Within DFT-HSE06, NaCdIrH6 (space group F-43m, #216) (pressurized to 2.5 GPa) (remark: without LO-TO splitting) is found to have a maximum zone-center phonon frequency (no LO-TO splitting) of 2163 cm⁻¹.